1. (331)-oriented face-centered cubic Co surface: DFT (r2SCAN) specific surface energy 2.7 J/m2; vs experimental value: Co (Fm-3m): mean surface energy 2.282 J/m² (high temperature, near melting point)
2. (10-11)-oriented SnNb12Ge3 surface in R-3c: DFT (r2SCAN) specific surface energy 2.1 J/m2
3. (30-1)-oriented Ni5Si3 surface in C2/c, spin-paired calculation: DFT (r2SCAN) specific surface energy 1.9 J/m2
4. (103)-oriented In2AgNaS4 surface in Imma: DFT (r2SCAN) (remark: perhaps lowered by a distortion) specific surface energy 0.5 J/m2
5. (130)-oriented AlGaTc2Si2 surface in C2: DFT (r2SCAN) (remark: may be polar) specific surface energy 2.0 J/m2
6. (01-13)-oriented Cu3Se4 surface in P-3m1: r2SCAN+rVV10 specific surface energy 0.2 J/m2
7. (01-12)-oriented Al2Ni2Ge2O9 surface in P-3c1: r2SCAN+U specific surface energy 1.5 J/m2
8. (001)-oriented Ag4Ca3I10 surface in C2/m: DFT (r2SCAN) specific surface energy 0.0 J/m2
9. (110)-oriented InLi3P2 surface in I-42d: DFT (r2SCAN) specific surface energy 0.7 J/m2
10. Hg2SnSe4 in I-4, (100) surface: r2SCAN+rVV10 specific surface energy 0.6 J/m2
11. (010)-oriented orthorhombic SiS2 surface: r2SCAN+rVV10 specific surface energy 0.1 J/m2
12. (100)-oriented Al2Y6N surface in Fm-3m: DFT (r2SCAN) specific surface energy 1.1 J/m2
13. (01-13)-oriented Mo4N2H surface in P-3m1: DFT (r2SCAN) specific surface energy 2.7 J/m2
14. (0001)-oriented InRh3Ca2 surface in R-3m: DFT (r2SCAN) specific surface energy 1.2 J/m2
15. (111)-oriented GaCa3N surface in Pm-3m: DFT (r2SCAN) specific surface energy 0.8 J/m2
16. Rh6Sn5Bi in P31m, (11-22) surface: DFT (r2SCAN) specific surface energy 1.4 J/m2
17. Tc5Si3 in I4/mcm, (321) surface: DFT (r2SCAN) specific surface energy 2.4 J/m2
18. (100)-oriented SiC surface in Pnnm: DFT (r2SCAN) specific surface energy 2.3 J/m2; vs experimental value: SiC (hexagonal, P63mc): mean surface energy 3 J/m²
19. (10-12)-oriented CaGeSeO6 surface in P-6c2: DFT (r2SCAN) (remark: may be polar) specific surface energy 1.0 J/m2
20. (001)-oriented LiGe surface in P2/m: DFT (r2SCAN) specific surface energy 0.5 J/m2
21. (100)-oriented Al2CdO4 surface in Pnma: DFT (r2SCAN) specific surface energy 1.4 J/m2
22. Ca3LaTi4N8 in Cmm2, (021) surface: DFT (r2SCAN) specific surface energy 1.3 J/m2
23. (001)-oriented K3As4OBr2Cl4F7 surface in P1: DFT (r2SCAN) specific surface energy 0.1 J/m2
24. (210)-oriented CrF2 surface in P4_2/mnm: DFT (r2SCAN) specific surface energy 0.2 J/m2
25. (001)-oriented ZnMgTe2 surface in P-4m2: r2SCAN+rVV10 specific surface energy 0.5 J/m2
26. (21-31)-oriented MoSi surface in P-6m2: DFT (r2SCAN) specific surface energy 2.5 J/m2
27. (010)-oriented GaMn3Ba2As4 surface in C222: DFT (r2SCAN) specific surface energy 0.6 J/m2
28. (0001)-oriented V2Ga2PtTe7 surface in P3m1, differently terminated: r2SCAN+D4 specific surface energy 0.1 J/m2
29. (101)-oriented FeSb2 surface in Pnnm: DFT (r2SCAN) specific surface energy 0.8 J/m2
30. (210)-oriented Al4AgK3O8 surface in P2_1/c: r2SCAN+rVV10 specific surface energy 1.3 J/m2
31. (01-11)-oriented SnPd3Mg6 surface in P-3m1: DFT (r2SCAN) specific surface energy 0.9 J/m2
32. Mn3Al4Ge2 in C2, (20-1) surface: DFT (r2SCAN) (remark: perhaps lowered by a distortion) specific surface energy 1.2 J/m2